First-principles data

According to r2SCAN+rVV10, the reaction ZnEt2 → ZnEt* + Et* (dissociative adsorption) on bare Ge(100)-p(2×2), buckled-dimer reconstruction (surface supercell of 1.28 nm²) has a ZPE(adsorbed state before reaction) − ZPE(separated reactants) of -0.03 eV and a ZPE correction to the reaction energy, separated reactants → product of 0.04 eV.